Calculations on Cd₅S₃SeTe [R3m] with Stillinger-Weber (force field) yield a bulk elastic modulus of 55 GPa.
With PET-OMat-S+D3(BJ) (machine-learned potential), we obtain for In₃GaSe₄ [P3m1] a bulk elastic modulus of 28 GPa.
With MACE-MPA-0 (machine-learned potential), we obtain for Zr₂Pt₂Si₃Ge [Pmm2] a bulk elastic modulus of 125 GPa.
Calculations on GeSn₂SiO₈ [P2/m] with r2SCAN yield a bulk elastic modulus of 243 GPa.